Calculated properties

We ran r2SCAN+rVV10//rev-vdW-DF2 on the reaction MoCp(CO)2(NO)* → Mo(CO)2(NO)* + (Cp)* on Mo(110) precovered with 11.4 O per nm² (1.75 nm² cell) (remark: the same calculation in rev-vdW-DF2 missed its lab check on clean surfaces' barriers; the layer rearranges into a higher form than its reference, and a lower one may exist; the layer has a lower arrangement that the search missed) and found that its Ea from the adsorbed reactant is 3.57 eV.
When the bond scission step c-[C(CO)CHCHCHCH]* → c-[CCHCHCHCH]* + CO* on Ir(100) is calculated with RPBE//rev-vdW-DF2, the Ea from the adsorbed reactant is 0.65 eV and the apparent activation barrier, referenced to the gas-phase reactant is -1.76 eV.
We ran r2SCAN+rVV10//rev-vdW-DF2 on the reaction Ru(acac)2(CO)2* → Ru(CH3C(O)CHC(CH2)O)(acac)(CO)2* + H* on Al/Ru-terminated RuAl(110) (acac: acetylacetonate) (remark: the same calculation in rev-vdW-DF2 missed its lab check; the slab's lower magnetic state isn't used) and found that its Ea from the adsorbed reactant is 0.06 eV and its apparent activation barrier, referenced to the gas-phase reactant is -3.63 eV.
We ran optB88-vdW//rev-vdW-DF2 on the reaction Ti(CH3)2Cp2* → Ti(CH2)(CH3)Cp2* + H* on Si-terminated C54-TiSi2(111) precovered with 8.8 Si per nm² (periodic surface cell of 1.82 square nanometres) (remark: the same calculation in rev-vdW-DF2 missed its lab check on clean surfaces' barriers; a pose with a barely broken bond is lower; an adsorbed state may be short-lived; the search may have missed a lower arrangement of the layer; only an estimate, as no saddle converged) and found that its Ea from the adsorbed reactant is 0.67 eV.
We ran optB88-vdW//rev-vdW-DF2 on the reaction RuH(PF3)2* → RuH(PF3)* + PF3* on the Ru/Si termination of CsCl-type RuSi(110) precovered by Si at 12.3 per nm² (periodic surface cell of 0.97 square nanometres) (remark: the same calculation in rev-vdW-DF2 missed its lab check on clean surfaces' barriers; the surface itself rearranges) and found that its Ea from the adsorbed reactant is 1.04 eV, its reverse Ea relative to isolated adsorbed products is 0.68 eV and its transition-state energy relative to that on the clean surface, both referenced to the gas phase is -0.33 eV.
We ran optB88-vdW//rev-vdW-DF2 on the dissociation of adsorbed H2O2 into 2 adsorbed OH on Rh(111) at a Cp precoverage of 1.9 nm⁻² (periodic surface cell of 1.57 square nanometres) (remark: the same calculation in rev-vdW-DF2 missed its lab check on clean surfaces' barriers) and found that its Ea from the adsorbed reactant is 0.00 eV and its reverse Ea relative to isolated adsorbed products is 2.78 eV.
We ran rev-vdW-DF2 on the dissociation of adsorbed CH3CH2CH3 into adsorbed CH3CH2CH2 and H on Pt(111) (remark: this method missed its lab check) and found that its Ea from the adsorbed reactant is 0.64 eV and its apparent activation barrier, referenced to the gas-phase reactant is 0.21 eV.
We ran rev-vdW-DF2 on the elementary step CH3CH(CH3)OH* → CH3CH(CH2)OH* + H* on the Ru(0001) surface precovered by 3.1 Me-amd nm⁻² (1.59 nm² cell, Me-amd: N,N'-dimethylacetamidinate) (remark: this method missed its lab check on clean surfaces' barriers; the barrier may be too high, as the path starts above the reactants' lowest state) and found that its Ea from the adsorbed reactant is 1.26 eV and its apparent activation barrier, referenced to the gas-phase reactant is 0.87 eV.
We ran r2SCAN+rVV10//rev-vdW-DF2 on the surface reaction Al(N(CH3)2)(C5H5)(ad) → Al(C5H5)(ad) + N(CH3)2(ad) on Al-terminated NiAl (100) (remark: the same calculation in rev-vdW-DF2 missed its lab check; an adsorbate's ring lies on the surface, and has nearly left its metal) and found that its Ea from the adsorbed reactant is 1.13 eV.
When the reaction CH4* → CH3* + H* on Si-terminated IrSi(011) (axes b < a < c) precovered with 8.9 CH3 per nm² (periodic surface cell of 1.57 square nanometres) is calculated with r2SCAN+rVV10//rev-vdW-DF2 (remark: the same calculation in rev-vdW-DF2 missed its lab check on clean surfaces' barriers; the layer rearranges into a lower form than its reference; the layer has a lower arrangement that the search missed; counts from the reactant's rearranged layer; the top may be too high, as its layer is in a higher form than the reactant's), the Ea from the adsorbed reactant is 1.88 eV.
When the rearrangement of adsorbed Ta(NH3)I5 to adsorbed Ta(NH2)(HI)I4 on the N-terminated (10-11) surface of ε-TaN is calculated with rev-vdW-DF2 (remark: this method missed its lab check; the path may rise further; only an estimate, as no saddle converged; further bonds break past the saddle; the top lies below the separated reactants or products), the Ea from the adsorbed reactant is 0.57 eV.
When the reaction Al(CH3)3* → Al(CH3)2* + CH3* on Al-terminated γ-TiAl(110) precovered with 17.5 F per nm² (periodic surface cell of 1.37 square nanometres) is calculated with optB88-vdW//rev-vdW-DF2 (remark: the same calculation in rev-vdW-DF2 missed its lab check on clean surfaces' barriers; the surface itself rearranges; an adsorbed state may be short-lived; the layer has a lower arrangement that the search missed; the barrier may be too high, as the path starts above the reactants' lowest state; the search may have missed a lower arrangement of the layer; may include a further rebuilding of the surface), the Ea from the adsorbed reactant is 0.68 eV.